* film of hexagonal LaBr3(10-10) on tetragonal BaTiO3(210): r2SCAN+rVV10 with HSE06 band edges valence offset (film less substrate) 0.773 eV, conduction offset (film less substrate) 1.89 eV
* film of cubic Mg2Sn(111) on hexagonal MoTe2(0001): r2SCAN+rVV10 with HSE06 band edges valence offset (film less substrate) 1.24 eV, conduction offset (film less substrate) 0.0688 eV
* film of monoclinic Ga2Se3(010) on orthorhombic Au2O3(010): r2SCAN+rVV10 with HSE06 band edges valence offset (film less substrate) 0.776 eV, conduction offset (film less substrate) 0.331 eV
* film of trigonal GaAsO4(01-12) on rhombohedral Al2O3(01-12): r2SCAN+rVV10 with HSE06 band edges valence offset (film less substrate) -0.295 eV, conduction offset (film less substrate) -3.18 eV